Computed values

formula & space group & theory & bandgap pressure coefficient α$_{P}$ [meV/GPa] & calculated band gap volume deformation potential [eV] & calculated dE_g^dir/d ln V [eV] & d ln μ/d ln V of the magnetic moment μ & bulk modulus (K) [GPa] \\
\hline
Gd$_{2}$Cu$_{2}$O$_{2}$SeS & No. 99 & DFT (r2SCAN) & 51.4 & -4.67 & -4.67 & 0.01 & 90.9 \\